First-principles data

Formula & Symmetry & Case & Method & Heat of solution of B on C's site [eV] & Heat of solution of B on C's site at saturation [eV] & Change of volume by one atom of B on C's site [Å³] \\
\hline
TaNb4C4 & #87 & B in dilute solid solution & PBEsol & -0.68 & 0.55 & 2.3 \\